Hf2CSi (Pmmn) | PET-OMat-S (machine-learned potential) | formation energy per atom: -0.68 eV per atom
In3GaS6 (R3) | SCAN (remark: doubtful: it includes the strain energy of another functional's geometry) | formation energy per atom: -0.71 eV per atom
Pt3Ni3GeSi2 (P-6) | TPSS (remark: doubtful: it includes the strain energy of another functional's geometry) | formation energy per atom: -0.57 eV per atom
Zr2CO (Fd-3m) | r²SCAN (remark: doubtful: it includes the strain energy of another functional's geometry) | formation energy per atom: -2.03 eV per atom
K2BaMgP2O8 (P-3m1) | GGA-PBEsol | formation energy per atom: -2.68 eV per atom
molybdenum diboride (P6_3/mmc) | r²SCAN+rVV10 (remark: doubtful: it includes the strain energy of another functional's geometry) | formation energy per atom: -0.35 eV per atom; vs experiment: MoB2 (hexagonal, P6/mmm): formation enthalpy = -96.2 kJ/mol (298 K)
TaSi2CGe2 (P3m1) | PET-OMAD-S (machine-learned potential) | formation energy per atom: 0.18 eV per atom
WSeTe, two-dimensional structure | PET-MAD-S 1.6 (machine-learned potential) | formation energy per atom: -0.30 eV per atom
W2MoN3 (Amm2) | GGA-PBEsol (remark: doubtful: it includes the strain energy of another functional's geometry) | formation energy per atom: -0.37 eV per atom
Li8SeS3 (Pm-3m) | AM05 | formation energy per atom: -1.29 eV per atom
Zr2FeSe2S2 (Cm) | GGA-PBEsol (remark: doubtful: it includes the strain energy of another functional's geometry) | formation energy per atom: -1.24 eV per atom
SnGeCO (R3m) | PBE+D3(BJ) | formation energy per atom: 0.05 eV per atom
Mg2SnGeO6 (R3) | SevenNet-0 (machine-learned potential) | formation energy per atom: -2.13 eV per atom
CuGe2ZrO5 (P3m1) | rev-vdW-DF2 | formation energy per atom: -1.66 eV per atom
NaNSe2 (Imm2) | rSCAN (remark: doubtful: it includes the strain energy of another functional's geometry) | formation energy per atom: 0.16 eV per atom
cubic strontium zirconate | LAK | formation energy per atom: -3.61 eV per atom; vs experiment: SrZrO3 (Pnma): formation enthalpy = -1778.2 kJ/mol (298 K)
FeCo6Pt (P4/mmm) | GGA-PBEsol | formation energy per atom: 0.01 eV per atom
In2Te3, sheet | GGA-PBEsol | formation energy per atom: -0.20 eV per atom
ScNbSe2Te2, sheet | GGA-PBEsol (remark: doubtful: it includes the strain energy of another functional's geometry) | formation energy per atom: -0.83 eV per atom
PTaC2 (P3m1) | DFT-LDA (remark: doubtful: it includes the strain energy of another functional's geometry) | formation energy per atom: 0.45 eV per atom
Sc4Pt5Ni2Ge2 (Pbam) | GGA-PBE | formation energy per atom: -0.89 eV per atom
In2GeSiO7 (Cm) | r²SCAN | formation energy per atom: -2.17 eV per atom
MnCoP (P-62m) | GGA-PBEsol | formation energy per atom: -0.69 eV per atom
SnGe (I-4m2) | GGA-PBEsol | formation energy per atom: 0.10 eV per atom